The (001) surface of Ca2AlTaO6 (P2_1/c, No. 14) was studied in DFT-r2SCAN, where its surface energy equals 1.5 J/m².
Mg2CdO3 (P-3m1, No. 164) was studied in DD-r²SCANH with spin-orbit coupling, where its excess of the least direct gap over the band gap by DD-r2SCANH equals 0.18 eV.